Simulation summary

Task: estimate the rev-vdW-DF2 result for a 4-layer stack of GaS in AbbA CaaC AccA CaaC stacking (sites lettered from the bottom, anions in capitals) (remark: not checked against measurements).
Answer: vacuum-aligned VBM (upper-side vacuum) -5.930 eV and CB edge position vs. top vacuum level -4.167 eV